Calculated properties

amorphous InGaZnO4, In atom (neighbours O at 2.11, 2.12, 2.12, 2.20, 2.26 and 2.34 Å; nearest metal In at 3.16 Å; 4.02 Å from the defect) at an O vacancy holding two H (charge +1; as one H on metal and a hydroxyl; the missing O was bonded to 1 In and 2 Ga; nearest metals Ga at 2.0 Å, Ga at 2.2 Å, In at 2.3 Å, Zn at 2.9 Å and Zn at 3.0 Å) / LAK on r²SCAN geometries (remark: a learned potential made the glass; it may ionize in a larger cell; this form is never the stable one in HSE06) / integrated s spin density within the atom's PAW sphere 0.005 electrons / p-orbital spin population in the atom's PAW sphere 0.001 electrons / d spin density integrated over the atom's PAW sphere 0.000 electrons